## β-Si₃N₄, tantalum interstitial defect, charge +1, spin 1, about S6 symmetry, nucleus: Si with 4 N at 1.72 to 1.76 Å, 3.48 Å from the atom with the most spin, mean of 6 alike
DD-PBE0 on HSE06 geometries results
remark: the isotropic part lacks core polarization
²⁹Si Fermi contact term: -6.95 MHz
axial component b of the ²⁹Si hyperfine tensor (A∥ = a + 2b): -0.42 MHz